Computed values

[PBEsol] zinc-blende indium monophosphide in No. 216, boron on the phosphorus site, neutral charge state, spin magnetic moment 2 μ_B (remark: rough, as its electronic state depends on the k-points): B–In interatomic distance (3 closest In neighbours) = 2.29 Å, d(B–In) for the 4th nearest In atom = 2.32 Å